compound & symmetry & case & functional & remark & change in the relaxed work of separation per Mn atom (its segregation energy from the crystal to the new surface, negative if it embrittles) [eV] & relative change in the relaxed work of separation (from the pure crystal's) [%] \\
\hline
Cu & Fm-3m & cleavage through a sheet of Mn on Cu sites in the (111) plane, 6.03 Mn per nm² or 1 per 3 primitive cells of the plane, neutral cell, cut between atomic planes 2.06 Å apart & r2SCAN+rVV10 on r2SCAN geometries & the same calculation in r2SCAN missed its lab check & -0.13 & -3.5 \\